Calculated properties

BaPd3Sn2 (P6/mmm) by r2SCAN -> colour CIELAB (L*) 78, colour CIELAB (a*) -3, colour CIELAB (b*) 7, colour CIELAB (C*) 8
tetragonal Rh$_2$ZrSr (P4/mmm) by r2SCAN -> colour CIELAB (L*) 73, colour CIELAB (a*) 2, colour CIELAB (b*) 4, colour CIELAB (C*) 4
BaPdGa3 (Cmcm) by r2SCAN -> colour CIELAB (L*) 80, colour CIELAB (a*) -1, colour CIELAB (b*) 14, colour CIELAB (C*) 14
hexagonal BiZnMg$_{14}$ (P-6m2) by r2SCAN -> colour CIELAB (L*) 94, colour CIELAB (a*) 0.00, colour CIELAB (b*) 0.00, colour CIELAB (C*) 0.00